Calculated properties

[GGA-PBEsol] CrFe₄Ir₄ intermetallic (I4/mmm, no. 139) (remark: doubtful: the cell and its end members may not have kept one structure): energy of mixing from Fe5Ir4 and Cr5Ir4 in the I4/mmm structure = -33.31 meV/atom